Crystal & Symmetry & System & Functional & Cell volume per atom [Å^3/atom] \\
\hline
PdPt2Si4 & R-3m & -1.6% biaxial strain in the (0001) plane & r2SCAN meta-GGA & 15.6 \\